DFT results

* α-cristobalite SiO2(101) with 4.9 single silanols per nm², band of the torsion of OH bonded to Si (mixed with the torsion of OH bonded to Ge; one mode per cell) at the reacting site before the step Ge-O-H* + Hf(NMe2)4 → Ge-O-Hf(NMe2)3* + HNMe2 (earlier: GeCl4 binds at O-H and loses Cl as HCl, then H2O replaces the grafted group's Cl with OH, releasing HCl (three times)), 1.6 nm² cell: r2SCAN+rVV10 (remark: less sure, as it couples to atoms that were held) share of the named motion in the band 69 %
* 4H-SiC in P63mc, Hg on Si's site, 4H polytype, charge -1, spin 1/2, on the hexagonal site of Si, about C1 symmetry, nucleus: C with 3 Si at 1.84 to 1.85 Å and 1 Hg at 2.22 Å, with the most spin: DD-PBE0 on HSE06 geometries isotropic ¹³C hyperfine coupling a 31.5 MHz, axial ¹³C hyperfine coupling b (A∥ = a + 2b) 35.3 MHz, net spin on the atom (in its Voronoi cell) 0.362 electrons